Computed values

At the HSE06 level, thortveitite (Sc2Si2O7) in C2/m ((001) plane strained biaxially by +2.4%) shows a calculated band gap Eg of 6.22 eV.
At the r2SCAN level, Ir2PdPtO8 in Immm shows an electronic DOS in a window of about ±0.4 eV centered on the Fermi energy of 0.585 states/eV per atom and a highest zone-center phonon frequency of the computed cell of 763.9 cm-1.